* In₅As₂Sb₃ in Imm2: r2SCAN lowest optical-branch frequency at the BZ center (negative for an imaginary mode) 38.08 1/cm